Relaxed structures from a DFT study of interstitial Ru in MgZn7Se8 (F-43m)

They can include metastable forms and reference structures, such as a clean host or a free molecule. Learned potentials proposed many of the starting structures, and made any amorphous part.

A periodic cell (Mg4RuSe32Zn28, charge +2), relaxed in r2SCAN:
65
Lattice="0 11.4043 0 -11.4043 0 0 0 0 11.4043" pbc="T T T"
Zn -5.721 0.029 0.033
Mg -0.03 0.033 0.026
Zn -8.54 2.825 0.037
Zn -2.857 2.844 0.033
Zn -0.035 5.719 0.034
Zn -2.826 8.541 0.04
Se -4.29 1.434 1.436
Se -1.434 4.285 1.432
Se -9.964 7.13 1.427
Se -7.132 9.967 1.424
Se -9.952 1.474 1.471
Se -7.168 4.272 1.464
Se -4.27 7.173 1.466
Se -1.472 9.957 1.474
Zn -8.537 0.037 2.826
Zn -5.729 2.837 2.834
Zn -2.836 5.729 2.831
Zn -0.039 8.539 2.828
Zn -2.856 0.028 2.852
Zn -0.033 2.843 2.852
Zn -8.597 5.667 2.866
Zn -5.682 8.591 2.871
Se -9.975 4.237 4.242
Se -4.218 4.226 4.218
Se -4.245 9.971 4.241
Se -10.053 10.062 4.198
Se -1.438 1.434 4.286
Se -7.163 1.467 4.265
Se -1.468 7.17 4.266
Se -7.136 7.132 4.362
Zn -8.704 8.687 5.532
Zn -5.586 5.578 5.579
Zn -0.036 0.031 5.72
Zn -2.837 2.834 5.729
Zn -8.595 2.856 5.67
Mg -11.39 5.707 5.702
Zn -2.873 8.59 5.677
Mg -5.709 11.386 5.707
Se -9.964 1.427 7.132
Se -7.127 4.358 7.123
Se -4.365 7.134 7.135
Se -1.429 9.967 7.13
Se -4.27 1.467 7.164
Se -1.466 4.272 7.165
Ru -7.158 7.15 7.152
Se -9.849 7.18 7.169
Se -7.177 9.839 7.175
Zn -2.829 0.039 8.537
Zn -0.037 2.829 8.537
Zn -5.674 2.86 8.595
Zn -2.867 5.668 8.595
Zn -0.004 8.592 8.595
Zn -8.594 11.394 8.594
Zn -8.682 5.529 8.681
Zn -5.534 8.685 8.702
Se -7.168 7.179 9.847
Se -1.473 1.478 9.949
Se -7.133 1.426 9.963
Se -4.244 4.238 9.973
Se -1.43 7.131 9.964
Se -9.975 9.969 9.972
Se -10.051 4.209 10.051
Se -4.199 10.059 10.051
Mg -5.703 5.706 11.391
Zn -8.595 8.589 11.402

A periodic cell (Mg4RuSe32Zn28, charge +4), relaxed in r2SCAN with forces of up to 0.18 eV/Å left:
65
Lattice="0 11.4043 0 -11.4043 0 0 0 0 11.4043" pbc="T T T"
Se -4.272 1.429 1.357
Se -9.89 1.47 1.405
Se -7.137 4.295 1.404
Se -9.955 7.153 1.436
Se -4.225 7.212 1.411
Se -1.406 9.966 1.404
Se -7.151 9.955 1.452
Se -1.79 3.901 1.787
Zn -8.564 0.016 2.823
Zn -8.523 5.711 2.82
Zn -5.682 8.544 2.823
Zn -11.396 8.583 2.822
Zn -11.181 2.823 2.874
Zn -5.97 2.844 2.857
Zn -2.878 5.902 2.871
Zn -2.855 11.136 2.852
Ru -3.184 2.511 3.183
Se -9.892 4.293 4.228
Se -7.127 7.153 4.243
Se -1.415 7.209 4.221
Se -9.961 9.986 4.245
Se -7.196 1.423 4.276
Se -1.359 1.433 4.269
Se -4.269 4.328 4.271
Se -4.274 9.912 4.273
Zn -8.563 2.877 5.682
Mg -11.361 5.749 5.662
Zn -2.825 8.541 5.679
Zn -8.555 8.562 5.722
Mg -5.725 11.38 5.724
Zn -2.854 2.842 5.971
Zn -5.957 5.933 5.954
Zn -11.191 11.155 5.951
Se -9.96 1.456 7.119
Se -7.15 4.251 7.146
Se -1.407 4.296 7.138
Se -4.245 7.152 7.125
Se -1.456 9.953 7.147
Se -4.276 1.423 7.194
Se -9.933 7.175 7.157
Se -7.169 9.939 7.166
Zn -11.394 2.88 8.521
Zn -8.547 5.73 8.542
Zn -2.823 5.712 8.523
Zn -11.377 8.562 8.541
Zn -8.553 11.383 8.543
Zn -2.823 0.016 8.559
Zn -5.684 2.878 8.557
Zn -5.725 8.56 8.551
Se -1.41 1.472 9.888
Se -4.23 4.29 9.889
Se -7.162 7.174 9.931
Se -9.932 9.946 9.928
Se -7.125 1.456 9.953
Se -9.956 4.267 9.953
Se -1.438 7.154 9.951
Se -4.246 9.985 9.956
Zn -11.073 6.039 11.068
Zn -2.879 2.822 11.182
Zn -5.955 11.155 11.183
Mg -11.359 0.036 11.355
Zn -8.523 2.88 11.391
Mg -5.664 5.748 11.357
Zn -8.546 8.562 11.375
Zn -2.824 8.584 11.392

A periodic cell (Mg4RuSe32Zn28, net moment 2 μB), relaxed in r2SCAN:
65
Lattice="0 11.4043 0 -11.4043 0 0 0 0 11.4043" pbc="T T T"
Zn -2.855 8.546 0.002
Se -9.96 1.446 1.446
Se -4.237 1.393 1.388
Se -7.162 4.237 1.405
Se -1.428 4.284 1.412
Se -9.998 7.153 1.398
Se -1.456 9.942 1.445
Se -7.126 9.983 1.403
Se -4.244 7.17 1.457
Zn -5.633 2.769 2.787
Zn -0.014 2.838 2.825
Zn -2.856 5.708 2.838
Zn -8.596 5.769 2.81
Zn -5.686 8.586 2.835
Zn -8.578 11.381 2.824
Zn -0.021 8.558 2.857
Zn -2.823 11.391 2.857
Se -7.166 1.383 4.232
Se -9.994 4.232 4.237
Se -1.46 7.159 4.236
Se -4.223 9.953 4.239
Se -1.426 1.43 4.274
Ru -7.129 4.235 4.285
Se -4.225 4.271 4.277
Se -7.128 7.208 4.275
Se -9.996 9.98 4.27
Zn -2.847 2.841 5.723
Mg 0 5.713 5.704
Zn -5.66 5.768 5.749
Zn -8.571 8.585 5.719
Zn -2.834 8.559 5.687
Mg -5.685 11.395 5.708
Zn -0.021 11.394 5.688
Zn -8.61 2.769 5.774
Se -4.25 7.155 7.148
Se -1.425 9.978 7.126
Se -10.01 1.393 7.16
Se -4.238 1.455 7.168
Se -1.452 4.249 7.161
Se -7.126 4.276 7.184
Se -9.948 7.174 7.159
Se -7.156 9.956 7.17
Zn -2.854 11.397 8.549
Zn -5.681 2.847 8.566
Zn -0.017 2.867 8.566
Zn -8.568 5.719 8.556
Zn -2.833 5.691 8.561
Zn -0.005 8.55 8.551
Zn -5.714 8.566 8.566
Zn -8.539 11.392 8.575
Se -1.462 1.455 9.935
Se -4.228 4.249 9.946
Se -7.157 7.163 9.94
Se -9.947 9.939 9.939
Se -7.126 1.431 9.977
Se -9.983 4.28 9.973
Se -1.425 7.134 9.976
Se -4.269 9.976 9.975
Zn -8.579 2.836 11.4
Zn -2.834 2.861 11.387
Mg -5.691 5.71 11.396
Zn -0.012 5.691 11.388
Zn -8.54 8.557 11.384
Zn -5.712 11.394 11.38
Mg -0.004 11.399 11.389

A periodic cell (Mg4RuSe32Zn28, charge +1, net moment 1 μB), relaxed in r2SCAN:
65
Lattice="0 11.4043 0 -11.4043 0 0 0 0 11.4043" pbc="T T T"
Zn -5.724 0.023 0.02
Mg -0.018 0.025 0.018
Zn -8.539 2.835 0.033
Zn -2.861 2.854 0.027
Zn -0.006 5.726 0.044
Zn -2.872 8.55 0.045
Se -4.29 1.437 1.434
Se -1.432 4.29 1.43
Se -9.932 7.136 1.429
Se -7.13 9.977 1.429
Se -9.953 1.474 1.477
Se -7.157 4.262 1.463
Se -4.304 7.171 1.468
Se -1.475 9.96 1.464
Zn -8.533 0.032 2.843
Zn -2.864 5.725 2.82
Zn -0.004 8.556 2.812
Zn -2.861 0.022 2.855
Zn -5.727 2.841 2.854
Zn -0.031 2.853 2.859
Zn -8.564 5.674 2.882
Zn -5.708 8.586 2.896
Se -9.968 4.242 4.246
Se -4.239 4.251 4.24
Se -1.453 7.172 4.197
Se -10.026 10.04 4.229
Se -1.434 1.43 4.288
Se -7.16 1.464 4.272
Se -4.23 9.959 4.253
Se -7.137 7.124 4.361
Zn -8.766 8.588 5.624
Zn -0.004 0.04 5.727
Zn -2.872 2.817 5.719
Zn -8.567 2.881 5.688
Zn -5.521 5.672 5.676
Mg -0.069 5.674 5.672
Zn -2.777 8.596 5.663
Mg -5.726 11.357 5.712
Se -9.934 1.427 7.137
Se -7.133 4.373 7.129
Ru -7.183 7.133 7.146
Se -4.115 7.128 7.124
Se -1.434 10.032 7.135
Se -4.309 1.469 7.165
Se -1.461 4.198 7.162
Se -10.101 7.175 7.171
Se -7.183 9.837 7.175
Zn -2.872 0.05 8.544
Zn -0.007 2.813 8.546
Zn -5.704 2.894 8.591
Zn -8.763 5.651 8.613
Zn -2.777 5.661 8.596
Zn -5.484 8.584 8.584
Zn -0.084 8.598 8.6
Zn -8.568 11.368 8.589
Se -7.162 7.184 9.852
Se -7.135 1.431 9.971
Se -1.477 1.472 9.953
Se -10.029 4.233 10.033
Se -4.228 4.253 9.958
Se -1.436 7.137 10.029
Se -9.978 9.955 9.96
Se -4.241 10.029 10.017
Mg -5.719 5.706 11.368
Zn -8.563 8.585 11.38

A periodic cell (Mg4RuSe32Zn28, charge +3, net moment 1 μB), relaxed in r2SCAN with forces of up to 0.10 eV/Å left:
65
Lattice="0 11.4043 0 -11.4043 0 0 0 0 11.4043" pbc="T T T"
Zn -5.725 0.032 0.045
Mg -0.025 0.03 0.021
Zn -8.539 2.827 0.04
Zn -2.848 2.839 0.032
Zn -0.039 5.717 0.037
Zn -2.827 8.531 0.042
Zn -8.607 8.595 0.016
Se -4.286 1.44 1.435
Se -1.434 4.283 1.432
Se -9.966 7.127 1.43
Se -7.129 9.961 1.428
Se -9.952 1.474 1.468
Se -7.164 4.273 1.466
Se -4.269 7.172 1.468
Se -1.47 9.957 1.469
Zn -8.532 0.045 2.817
Zn -2.846 0.029 2.843
Zn -5.726 2.833 2.835
Zn -0.032 2.84 2.846
Zn -2.831 5.729 2.827
Zn -0.043 8.53 2.826
Zn -8.609 5.654 2.858
Zn -5.667 8.593 2.87
Se -9.977 4.234 4.243
Se -4.215 4.23 4.213
Se -4.235 9.977 4.234
Se -10.063 10.08 4.189
Se -1.438 1.44 4.282
Se -7.163 1.467 4.267
Se -1.469 7.171 4.266
Se -7.146 7.14 4.377
Zn -8.737 8.684 5.511
Zn -5.576 5.568 5.575
Zn -0.048 0.033 5.724
Zn -8.603 2.849 5.66
Zn -2.838 2.832 5.725
Mg -11.397 5.702 5.693
Zn -2.871 8.592 5.664
Mg -5.696 11.386 5.694
Se -9.962 1.426 7.13
Se -7.13 4.384 7.126
Se -4.376 7.139 7.145
Se -1.431 9.961 7.128
Se -4.271 1.466 7.162
Se -1.469 4.273 7.162
Se -9.839 7.188 7.165
Ru -7.152 7.181 7.151
Se -7.18 9.806 7.176
Zn -2.82 0.045 8.53
Zn -0.042 2.829 8.537
Zn -5.663 2.851 8.6
Zn -2.859 5.654 8.607
Zn -0.018 8.595 8.606
Zn -8.606 11.4 8.605
Zn -8.697 5.525 8.695
Zn -5.51 8.68 8.735
Se -7.167 7.186 9.836
Se -1.471 1.475 9.948
Se -7.13 1.426 9.96
Se -4.244 4.233 9.975
Se -1.432 7.128 9.965
Se -9.971 9.96 9.969
Se -10.058 4.203 10.057
Se -4.191 10.079 10.06
Mg -5.693 5.701 11.396

A periodic cell (Mg4RuSe32Zn28, charge +3, net moment 3 μB), relaxed in r2SCAN:
65
Lattice="0 11.4043 0 -11.4043 0 0 0 0 11.4043" pbc="T T T"
Zn -5.716 0.036 0.038
Mg -0.023 0.032 0.015
Zn -8.545 2.823 0.042
Zn -2.846 2.865 0.025
Zn -0.017 5.724 0.047
Zn -8.598 8.608 0.021
Zn -2.862 8.537 0.057
Se -4.271 1.442 1.426
Se -1.429 4.295 1.431
Se -9.933 7.131 1.439
Se -7.124 9.972 1.434
Se -9.956 1.472 1.475
Se -7.164 4.26 1.473
Se -4.306 7.164 1.468
Se -1.471 9.955 1.452
Zn -8.53 0.048 2.829
Zn -2.836 0.028 2.837
Zn -5.723 2.82 2.835
Zn -0.033 2.853 2.846
Zn -2.847 5.731 2.811
Zn -0.031 8.547 2.806
Zn -8.582 5.654 2.877
Zn -5.663 8.606 2.883
Se -9.971 4.242 4.248
Se -4.207 4.218 4.206
Se -1.467 7.176 4.211
Se -4.216 9.973 4.242
Se -10.05 10.066 4.199
Se -1.432 1.439 4.279
Se -7.158 1.468 4.275
Se -7.124 7.127 4.425
Zn -5.445 5.612 5.635
Zn -8.849 8.609 5.584
Zn -0.022 0.057 5.726
Zn -2.858 2.803 5.729
Zn -8.592 2.863 5.661
Mg -0.088 5.656 5.659
Zn -2.785 8.619 5.655
Mg -5.712 11.357 5.69
Se -9.927 1.43 7.139
Se -7.108 4.436 7.111
Ru -7.18 7.139 7.127
Se -4.166 7.138 7.124
Se -1.434 10.031 7.132
Se -4.32 1.469 7.157
Se -1.472 4.206 7.167
Se -10.085 7.172 7.168
Se -7.18 9.762 7.175
Zn -2.858 0.071 8.529
Zn -0.026 2.81 8.548
Zn -5.666 2.871 8.618
Zn -2.782 5.654 8.603
Zn -0.108 8.616 8.617
Zn -8.595 11.387 8.618
Zn -8.808 5.618 8.653
Zn -5.427 8.604 8.665
Se -7.159 7.192 9.817
Se -7.13 1.429 9.962
Se -1.481 1.474 9.951
Se -4.232 4.262 9.96
Se -1.44 7.133 10.018
Se -9.978 9.945 9.962
Se -4.207 10.062 10.038
Se -10.051 4.208 10.054
Mg -5.713 5.686 11.388

A periodic cell (Mg4RuSe32Zn28, charge -2), relaxed in r2SCAN with forces of up to 0.12 eV/Å left:
65
Lattice="0 11.4043 0 -11.4043 0 0 0 0 11.4043" pbc="T T T"
Zn -5.735 0.019 0.006
Zn -11.373 5.782 0.031
Zn -8.687 8.51 0
Se -7.175 9.953 1.324
Se -4.319 1.436 1.399
Se -10.017 1.472 1.358
Se -7.22 4.242 1.382
Se -1.452 4.319 1.353
Se -4.298 7.203 1.417
Se -1.503 9.965 1.408
Se -9.957 7.091 1.459
Zn -0.032 8.491 2.724
Zn -8.703 11.293 2.682
Zn -2.872 0.041 2.806
Zn -5.868 2.814 2.849
Zn -0.044 2.884 2.776
Zn -2.886 5.749 2.78
Zn -5.742 8.633 2.821
Zn -7.596 4.907 3.825
Se -7.282 1.194 4.115
Se -4.051 4.094 4.08
Se -1.387 1.398 4.222
Se -10.029 4.255 4.155
Se -1.508 7.186 4.201
Se -10.08 9.952 4.2
Se -4.239 9.999 4.215
Se -7.103 7.326 4.309
Ru -6.127 3.657 5.335
Zn -8.573 2.799 5.507
Mg 0 5.724 5.624
Mg -5.714 0.059 5.676
Zn -2.76 2.86 5.664
Zn -2.856 8.601 5.662
Zn -8.584 8.661 5.653
Zn -0.003 11.397 5.665
Zn -5.655 5.917 5.833
Se -10.01 1.422 7.059
Se -4.245 1.524 7.13
Se -1.445 4.298 7.142
Se -9.986 7.236 7.093
Se -1.453 10.021 7.099
Se -4.225 7.278 7.207
Se -7.178 10.013 7.157
Se -7.432 4.042 7.399
Zn -2.877 0.045 8.522
Zn -8.591 0.055 8.525
Zn -11.374 2.889 8.501
Zn -2.85 5.736 8.54
Zn -8.604 5.814 8.518
Zn -0.049 8.582 8.519
Zn -5.724 2.877 8.585
Zn -5.744 8.643 8.576
Se -1.487 1.519 9.893
Se -4.251 4.291 9.927
Se -7.194 7.218 9.92
Se -9.983 9.969 9.891
Se -7.151 1.403 9.99
Se -10.028 4.338 9.951
Se -1.436 7.159 9.965
Se -4.284 10.038 9.965
Mg -0.066 0.008 11.325
Zn -8.594 2.888 11.339
Zn -2.895 2.878 11.4
Mg -5.771 5.71 11.386
Zn -2.887 8.568 11.366

A periodic cell (Mg4RuSe32Zn28, charge -1, net moment 1 μB), relaxed in r2SCAN with forces of up to 0.16 eV/Å left:
65
Lattice="0 11.4043 0 -11.4043 0 0 0 0 11.4043" pbc="T T T"
Zn -11.377 5.798 0.031
Zn -8.69 8.514 0.013
Se -7.176 9.971 1.349
Se -4.292 1.394 1.356
Se -10.003 1.468 1.392
Se -7.211 4.251 1.39
Se -1.444 4.309 1.351
Se -4.303 7.214 1.405
Se -1.493 9.963 1.412
Se -9.95 7.084 1.467
Zn -5.797 2.796 2.722
Zn -2.856 5.782 2.731
Zn -0.012 8.507 2.728
Zn -8.666 11.327 2.74
Zn -2.854 0.029 2.813
Zn -0.035 2.883 2.785
Zn -5.738 8.627 2.816
Zn -7.605 4.903 3.797
Se -4.073 4.109 4.029
Se -7.236 1.312 4.163
Se -1.395 1.415 4.228
Se -10.014 4.275 4.163
Se -1.509 7.195 4.193
Se -10.055 9.966 4.221
Se -4.243 9.994 4.206
Se -7.105 7.3 4.304
Ru -6.098 3.646 5.316
Zn -8.668 2.833 5.589
Mg -0.018 5.734 5.628
Mg -5.709 0.027 5.682
Zn -2.792 2.854 5.66
Zn -8.588 8.638 5.669
Zn -2.857 8.604 5.659
Zn -0.018 11.396 5.664
Zn -5.646 5.95 5.799
Se -10.029 1.413 7.091
Se -4.256 1.512 7.135
Se -1.466 4.288 7.127
Se -9.996 7.225 7.1
Se -1.456 10.018 7.099
Se -4.217 7.253 7.193
Se -7.185 9.998 7.154
Se -7.37 4.133 7.352
Zn -8.59 0.034 8.537
Zn -2.881 0.03 8.527
Zn -0.01 2.886 8.512
Zn -0.051 8.586 8.523
Zn -5.733 2.856 8.599
Zn -2.845 5.728 8.55
Zn -8.68 5.811 8.572
Zn -5.749 8.608 8.559
Se -1.491 1.501 9.898
Se -4.261 4.283 9.923
Se -7.208 7.207 9.917
Se -9.982 9.963 9.9
Se -4.294 10.009 9.946
Se -7.164 1.411 9.992
Se -10.04 4.312 9.965
Se -1.436 7.159 9.963
Mg -0.052 0.01 11.34
Zn -8.604 2.878 11.366
Zn -2.887 2.877 11.38
Mg -5.765 5.722 11.376
Zn -2.879 8.577 11.364
Zn -5.739 11.389 11.378

A periodic cell (Mg4RuSe32Zn28, charge +3, net moment 1 μB), relaxed in r2SCAN with forces of up to 0.10 eV/Å left:
65
Lattice="0 11.4043 0 -11.4043 0 0 0 0 11.4043" pbc="T T T"
Zn -5.74 0 0.039
Zn -8.589 2.809 0.003
Zn -2.816 2.866 0.035
Zn -11.374 5.651 0.042
Zn -8.53 8.576 0.042
Mg -5.858 5.529 0.144
Zn -2.679 8.685 0.128
Se -4.24 7.157 1.289
Se -4.277 1.435 1.399
Se -1.401 4.265 1.432
Se -9.961 7.121 1.403
Se -7.138 9.996 1.439
Se -9.959 1.44 1.459
Se -1.374 10.029 1.507
Se -7.258 4.144 1.552
Zn -2.825 5.657 2.829
Zn -5.743 8.57 2.829
Zn -8.58 0.013 2.875
Zn -2.863 0.026 2.868
Zn -11.386 2.822 2.87
Zn -5.705 2.812 2.883
Zn -8.588 5.694 2.887
Zn -11.378 8.535 2.864
Se -1.498 7.169 4.213
Se -4.23 9.899 4.213
Se -7.166 1.443 4.251
Se -1.426 1.42 4.269
Se -9.958 4.232 4.251
Se -4.277 4.296 4.266
Se -7.1 7.117 4.266
Se -9.978 9.964 4.267
Zn -11.377 0.013 5.673
Mg -5.637 0.037 5.657
Zn -8.576 2.824 5.681
Zn -2.859 2.824 5.666
Zn -5.743 5.653 5.703
Mg -11.363 5.761 5.659
Zn -8.571 8.529 5.664
Zn -2.805 8.594 5.713
Se -9.976 1.42 7.123
Se -1.363 4.183 7.059
Se -7.139 4.255 7.106
Se -7.222 10.04 7.054
Se -1.395 10.002 7.107
Se -4.231 1.486 7.191
Se -4.27 7.135 7.243
Se -9.91 7.167 7.19
Zn -2.647 5.562 8.424
Zn -5.862 8.738 8.413
Zn -2.802 0.005 8.51
Zn -5.74 2.868 8.53
Zn -8.527 5.656 8.525
Zn -11.388 8.598 8.51
Zn -8.565 0.036 8.573
Zn -11.365 2.83 8.565
Se -1.481 1.486 9.931
Se -4.227 4.396 9.927
Ru -4.267 7.145 9.921
Se -7.004 7.166 9.928
Se -9.907 9.914 9.934
Se -7.101 1.435 9.983
Se -9.961 4.292 9.977
Se -1.489 7.132 9.959
Se -4.269 9.886 9.958
Mg -11.369 0.026 11.347

A periodic cell (Mg4RuSe32Zn28, charge +2), relaxed in r2SCAN:
65
Lattice="0 11.4043 0 -11.4043 0 0 0 0 11.4043" pbc="T T T"
Mg -5.716 5.721 0.029
Se -4.211 1.438 1.424
Ru -1.431 1.427 1.429
Se -7.181 4.21 1.447
Se -1.434 4.205 1.434
Se -9.993 7.135 1.411
Se -7.138 9.995 1.417
Se -1.435 10.086 1.435
Se -10.088 1.45 1.458
Se -4.209 7.184 1.454
Zn -8.532 5.73 2.822
Zn -5.731 8.533 2.829
Zn -5.714 2.892 2.892
Zn -2.892 5.707 2.892
Zn -11.367 8.578 2.863
Zn -8.583 11.363 2.871
Zn -11.299 2.994 3.01
Zn -2.987 11.291 2.978
Se -1.428 1.434 4.206
Se -7.185 1.457 4.211
Se -1.455 7.184 4.208
Se -9.873 4.315 4.305
Se -4.296 4.297 4.296
Se -7.121 7.124 4.26
Se -4.302 9.883 4.3
Se -9.962 9.958 4.296
Mg -5.713 0.036 5.712
Zn -8.542 2.826 5.734
Zn -2.892 2.891 5.712
Zn -5.729 5.72 5.725
Mg -0.03 5.721 5.715
Zn -8.526 8.524 5.714
Zn -2.829 8.533 5.73
Zn -11.373 11.366 5.699
Se -9.996 1.414 7.133
Se -7.123 4.261 7.121
Se -9.935 7.141 7.141
Se -4.263 7.123 7.118
Se -7.136 9.94 7.134
Se -1.419 9.996 7.136
Se -4.211 1.457 7.183
Se -1.448 4.209 7.18
Zn -5.736 2.826 8.539
Zn -8.528 5.706 8.526
Zn -2.824 5.73 8.529
Zn -11.399 8.513 8.515
Zn -5.716 8.523 8.524
Zn -8.512 11.399 8.509
Zn -11.371 2.855 8.589
Zn -2.872 11.363 8.584
Se -9.838 9.847 9.837
Se -4.308 4.316 9.871
Se -7.143 7.141 9.933
Se -7.136 1.415 9.992
Se -9.961 4.293 9.961
Se -1.413 7.136 9.991
Se -4.298 9.957 9.961
Se -1.46 1.452 10.088
Mg -11.234 11.254 11.233
Zn -3.009 2.999 11.299
Zn -8.59 2.854 11.372
Zn -11.376 5.688 11.374
Zn -8.516 8.512 11.397
Zn -2.863 8.579 11.367
Zn -5.703 11.366 11.37

A periodic cell (Mg4RuSe32Zn28, charge +1, net moment 1 μB), relaxed in r2SCAN:
65
Lattice="0 11.4043 0 -11.4043 0 0 0 0 11.4043" pbc="T T T"
Mg -11.331 0.102 0.179
Zn -2.93 8.524 0.167
Se -1.455 4.278 1.337
Se -7.162 9.991 1.338
Se -4.314 1.432 1.417
Se -7.159 4.283 1.436
Se -10.013 7.129 1.409
Se -9.877 1.564 1.508
Se -4.311 7.133 1.479
Se -1.452 9.976 1.527
Zn -8.516 0.017 2.828
Zn -5.732 2.877 2.837
Zn -0.028 2.923 2.824
Zn -8.576 5.712 2.826
Zn -2.865 5.663 2.815
Zn -5.779 8.581 2.816
Zn -2.896 0.041 2.867
Zn -11.399 8.526 2.882
Se -7.166 1.482 4.233
Se -1.44 1.482 4.229
Se -9.961 4.271 4.227
Se -7.153 7.142 4.247
Se -1.487 7.123 4.205
Se -9.953 9.995 4.227
Se -4.309 9.96 4.195
Se -4.294 4.29 4.253
Zn -11.39 0.043 5.589
Zn -2.927 8.517 5.586
Zn -8.575 2.869 5.673
Zn -2.857 2.889 5.67
Zn -5.739 5.702 5.666
Mg -0.042 5.677 5.694
Zn -8.543 8.584 5.67
Mg -5.754 11.396 5.693
Se -1.45 9.977 6.918
Se -10.009 1.431 7.075
Se -4.292 1.508 7.091
Se -7.15 4.287 7.103
Se -9.931 7.146 7.085
Se -4.304 7.132 7.075
Se -1.48 4.231 7.192
Se -7.2 9.957 7.193
Zn -2.914 0.007 8.305
Zn -0.024 8.51 8.319
Zn -8.64 0.023 8.536
Zn -0.023 2.784 8.541
Zn -5.74 2.866 8.535
Zn -8.583 5.692 8.529
Zn -2.907 5.727 8.512
Zn -5.708 8.525 8.514
Se -1.482 1.31 9.939
Se -7.161 1.428 9.946
Se -4.245 4.233 9.916
Se -10.019 4.272 9.945
Se -7.212 7.189 9.913
Se -1.46 7.212 9.937
Se -10.122 9.963 9.93
Se -4.229 9.986 9.935
Ru -1.478 9.964 9.967
Mg -5.729 5.712 11.34
Zn -5.702 0.032 11.372
Zn -2.896 2.795 11.379
Zn -8.536 2.903 11.373
Zn -0.011 5.734 11.371
Zn -8.642 8.548 11.378

A periodic cell (Mg4RuSe32Zn28, charge -2), relaxed in r2SCAN:
65
Lattice="0 11.4043 0 -11.4043 0 0 0 0 11.4043" pbc="T T T"
Zn -5.673 -0.001 0.017
Zn -8.528 8.499 0.047
Zn -2.815 8.518 0.032
Se -9.895 1.43 1.415
Se -4.242 1.421 1.423
Se -7.106 4.194 1.43
Se -1.407 4.237 1.397
Se -10.009 7.101 1.447
Se -1.402 9.942 1.421
Se -7.109 9.976 1.412
Se -4.206 7.135 1.466
Zn -11.382 2.802 2.802
Zn -8.508 5.669 2.79
Zn -5.73 8.501 2.844
Zn -2.817 11.377 2.81
Zn -5.623 2.889 2.888
Zn -2.897 5.581 2.877
Zn -0.019 8.52 2.851
Zn -8.536 11.365 2.864
Se -7.121 1.443 4.178
Se -1.406 1.401 4.234
Se -9.903 4.185 4.174
Se -7.142 7.086 4.207
Se -1.478 7.114 4.176
Se -10.007 9.945 4.239
Se -4.192 9.893 4.184
Se -4.319 4.304 4.322
Mg -5.608 0.003 5.61
Zn -2.895 2.857 5.595
Mg -0.047 5.597 5.577
Zn -8.509 2.801 5.667
Zn -8.61 8.431 5.674
Zn -2.8 8.51 5.68
Zn -11.369 11.4 5.669
Zn -6.518 6.697 6.704
Se -7.322 10.209 6.891
Se -4.209 1.44 7.132
Se -10.008 1.46 7.096
Se -7.104 4.195 7.071
Se -1.465 4.18 7.096
Se -10.218 7.101 7.098
Se -1.415 10.011 7.09
Se -4.104 7.18 7.196
Ru -7.849 8.147 8.155
Zn -8.578 5.679 8.406
Zn -2.817 0.015 8.525
Zn -8.538 0.051 8.505
Zn -5.714 2.82 8.505
Zn -0.003 2.87 8.518
Zn -2.779 5.668 8.508
Zn -0.089 8.54 8.545
Zn -5.591 8.639 8.694
Se -1.395 1.43 9.923
Se -4.173 4.175 9.884
Se -9.983 4.264 9.932
Se -9.883 9.878 9.878
Se -7.101 1.406 9.976
Se -1.416 7.09 10.014
Se -4.162 10.037 10.051
Se -7.297 6.887 10.214
Mg -11.32 11.357 11.348
Zn -2.811 2.795 11.378
Zn -8.525 2.873 11.358
Mg -5.569 5.616 11.402
Zn -11.368 5.665 11.397

A periodic cell (Mg4RuSe32Zn28, charge +3, net moment 1 μB), relaxed in r2SCAN:
65
Lattice="0 11.4043 0 -11.4043 0 0 0 0 11.4043" pbc="T T T"
Mg -5.68 5.692 0.037
Se -4.273 1.419 1.416
Se -1.411 4.279 1.418
Se -9.967 7.226 1.422
Ru -9.96 9.991 1.428
Se -7.252 9.983 1.434
Se -1.291 9.984 1.433
Se -9.947 1.326 1.461
Se -7.202 4.239 1.452
Se -4.227 7.218 1.456
Zn -5.676 2.894 2.821
Zn -2.882 5.688 2.828
Zn -2.837 0.053 2.875
Zn -0.051 2.841 2.883
Zn -8.517 5.701 2.897
Zn -5.706 8.516 2.899
Zn -8.426 0.161 3.037
Zn -0.129 8.431 2.998
Se -9.952 4.235 4.21
Se -9.961 10 4.195
Se -4.226 9.959 4.202
Se -1.444 1.447 4.296
Se -7.074 1.554 4.316
Se -4.289 4.303 4.265
Se -7.119 7.122 4.295
Se -1.531 7.108 4.306
Zn -0.046 0.049 5.717
Zn -8.587 2.882 5.733
Zn -2.887 2.892 5.711
Mg -11.372 5.704 5.716
Zn -5.694 5.698 5.732
Zn -8.515 8.514 5.723
Zn -2.872 8.588 5.732
Mg -5.681 11.38 5.724
Se -9.992 1.427 7.137
Se -4.264 1.487 7.139
Se -7.142 4.293 7.122
Se -1.472 4.282 7.131
Se -4.281 7.159 7.12
Se -1.414 10.001 7.144
Se -9.952 7.208 7.187
Se -7.202 9.965 7.179
Zn -2.902 0.026 8.517
Zn -5.702 2.887 8.528
Zn -0.013 2.917 8.51
Zn -8.586 5.68 8.533
Zn -2.886 5.701 8.523
Zn -5.672 8.601 8.524
Zn -8.542 0.053 8.579
Zn -0.049 8.54 8.578
Se -1.56 1.584 9.833
Se -4.263 4.274 9.931
Se -7.073 7.1 9.861
Se -7.115 1.456 9.96
Se -9.988 4.284 9.995
Se -1.448 7.124 9.965
Se -4.273 10.007 10
Se -9.943 9.954 10.1
Mg -0.152 0.202 11.221
Zn -8.42 8.373 11.267
Zn -5.726 0.048 11.375
Zn -8.54 2.838 11.362
Zn -2.897 2.897 11.395
Zn -0.048 5.705 11.363
Zn -2.838 8.543 11.36
